{"compound": "ScAgZnAl", "space_group": "F-43m", "system": "on the lattice of ScCuZnAl", "method": "HSE12", "bulk modulus [GPa]": 142}